At the r2SCAN with HSE06 band edges + a polaron self-interaction correction level, Hf on Ta's site in B-Ta2O5 [C2/c] (remark: a charge may not be stable; such peaks were too low in GaN; this method missed its lab check on levels) shows a photoluminescence peak energy for radiative recombination of a conduction-band electron with the defect in charge state 0 of 2.66 eV.